Simulation summary

[MACE-MPA-0 (machine-learned potential)] delafossite PdCoO2 (space group No. 166), -0.75% axial strain in the [1-100] direction: energy relative to the unstrained cell = 0.251 meV/atom, uniaxial stress, positive in tension = -0.999 GPa